First-principles data

Cu2InIrO6 (C2/c, no. 15) was studied in r2SCAN+U, where its formation energy equals -1.00 eV/atom.